DFT results

Within dielectric-dependent PBE0, the interface between Ga0.9Ta0.1O1.6 and 4H-SiC (remark: a learned potential made the glass) is found to have a theoretical band-gap energy of the gate insulator of 4.999 eV.
R-3m NiBr2(0001) on P42/nmc HfO2(101) was studied in r²SCAN+rVV10, where its work per unit area to separate the interface into two free surfaces equals 0.38 J/m^2, its minimum atom–atom distance between film and substrate equals 3.33 angstrom and its interfacial dipole energy equals -0.50 eV.
Within HSE06 with spin–orbit coupling, the junction between CdxMg1−xS (x = 0.625) and ZnS0.0625Se0.375Te0.5625 on GaAs(001) is found to have a band offset CBM(ZnS0.0625Se0.375Te0.5625) − CBM(Cd0.625Mg0.375S) of 0.690 eV, a band offset VBM(Cd0.625Mg0.375S) − VBM(ZnS0.0625Se0.375Te0.5625) of -1.657 eV, a theoretical bandgap of Cd0.625Mg0.375S of 2.828 eV and a theoretical bandgap of ZnS0.0625Se0.375Te0.5625 of 1.861 eV.
Within r²SCAN+rVV10 with HSE06 band edges, monolayer ZrS3 on a TiSe2 electrode (remark: this method failed a lab check: a barrier's change between two contacts, against spectra) is found to have an n-SBH of 0.789 eV and a p-SBH of 1.235 eV.
Within r²SCAN+rVV10, P42/mnm MoO2(100) on I4/mmm BaO2(110) is found to have a minimum atom–atom distance between film and substrate of 2.85 angstrom and an interfacial dipole energy of 2.91 eV.
BaSrTi2O6(110) [I4mm] [perovskite (100)] covered by Sb(01-15) [R-3m] was studied in r²SCAN+rVV10 (remark: this method failed a lab check: work of separation), where its work per unit area to separate the interface into two free surfaces equals 0.38 J/m^2.
Within r²SCAN+rVV10 with HSE06 band edges, HfN(100) [Fm-3m]/NaYS2(10-11) [R-3m] (remark: this method failed a lab check: a barrier's change between two metals on one substrate) is found to have an n-SBH of 0.23 eV and a p-SBH of 2.95 eV.
Ag2GeO3(001) [P212121] covered by LiTl(110) [Pm-3m] was studied in r²SCAN+rVV10 (remark: this method failed a lab check: work of separation), where its work per unit area to separate the interface into two free surfaces equals 2.07 J/m^2.
C54-TiSi2(311)/Si(111) interface with C substituted for Si (1.3 x 10^14 cm^-2) was studied in DFT (r2SCAN) (remark: another sort of site lies lower; a lone dopant may differ; an idealized interface; this method failed its lab check), where its ΔΦBn (doped − undoped) equals 0.05 eV.
PaN(100) [Fm-3m]/ZnAs2(100) [P21/c] was studied in r²SCAN+rVV10 with HSE06 band edges (remark: this method failed a lab check: a barrier's change between two metals on one substrate), where its n-SBH equals 0.07 eV and its p-SBH equals 0.81 eV.
ZnSiAs2(100) [I-42d] covered by MgCu2(100) [Fd-3m] was studied in r²SCAN+rVV10, where its minimum atom–atom distance between film and substrate equals 2.30 angstrom and its interfacial dipole energy equals -0.39 eV.
NiSi(001) [Pnma] covered by Zr3GeO8(001) [I-42m] was studied in r²SCAN+rVV10 (remark: an idealized interface; this method failed its lab check), where its inverse interfacial capacitance density in the optical limit equals -0.3 m²/F and its EOT increase with ions held fixed equals -0.1 angstrom.